Within DFT (r2SCAN), an In atom (bonded to 5 O and 1 H; to 6 O without the defect; 1.94 Å from the defect) at an O vacancy holding two H (charge +2; as one H on metal and a hydroxyl; the missing O was bonded to 1 In and 3 Zn; nearest metals Zn at 1.9 Å, In at 1.9 Å, Zn at 2.0 Å, Zn at 3.1 Å and Zn at 3.2 Å) in amorphous InGaZnO4 of low density (4.75 g/cm³) (remark: such values missed their lab check, which had only other elements; a learned potential made the glass) is found to have a ¹¹⁵In NMR quadrupolar coupling parameter C_Q of 85 MHz and a quadrupolar asymmetry of 0.71.